DFT results

We ran r²SCAN+rVV10 on CdCu2GeTe4 (space group I-42m) and found that its net magnetization is 0.0 μB/atom.
When wurtzite gallium(III) antimonide is calculated with r²SCAN+rVV10, the net magnetization is 0.0 μB/atom.
When Ta2Sn2O7 (space group Cmc2_1) is calculated with HSE06, the net magnetization is 0.0 μB/atom.
We ran r²SCAN on Co2Zr2Sc4N (space group C2/m) and found that its net magnetization is 0.0 μB/atom.
When stibnite-type BiSbSe3 is calculated with r²SCAN+D4, the net magnetization is 0.0 μB/atom.
We ran r²SCAN on Al2ScCON (space group P6_3mc) and found that its net magnetization is 0.0 μB/atom.
We ran r²SCAN on Sn16CrCa47O16 (space group I4/mmm) (remark: the magnetic order is undecided) and found that its net magnetization is 0.1 μB/atom.
When AlZnAsS (space group Pmn2_1) is calculated with HSE06, the net magnetization is 0.0 μB/atom.